Computed values

Within r2SCAN, Ba3SrHf4O12 in Amm2 is found to have a lowest Γ-point phonon frequency excluding acoustic modes (imaginary reported as negative) of 32.97 1/cm, an average high-frequency dielectric constant of 4.274 and a direction-averaged n(0) of 2.067.
Within HSE06, Ba2Ag5SbSe5S in Cm (remark: doubtful: it includes the strain energy of another functional's geometry) is found to have a formation energy from the elements of -0.80 eV/atom.
MgZn5S3Se3 in P3m1 was studied in r2SCAN, where its lattice parameter along the a axis equals 3.937 Å, its cell length c equals 19.38 Å, its ρ equals 4.367 g/cc and its mean nearest-neighbour distance equals 2.375 Å.
Li₆SbAs in No. 187 (1/1 superlattice) was studied in WC, where its effective mass of electrons equals 0.28 m0.
In the lab, BaSi2 (Pnma) shows a formation enthalpy of -36.6 kcal/mol (298 K). BaSi₂ in No. 141 was studied in PET-MAD-S 1.6 (machine-learned potential), where its formation energy from the elements equals -0.40 eV/atom.
Within PBEsol, ZnHg₂PbTeS₃ in No. 25 is found to have a theoretical electronic band gap of 0.89 eV.
Within LDA, PbS₂ in No. 140 is found to have a volume of 22.2 Å^3/atom.
Within HSE06, Zr₂BiNaO₆ in No. 146 is found to have a lowest Γ-point phonon frequency excluding acoustic modes (imaginary reported as negative) of 100.7 1/cm.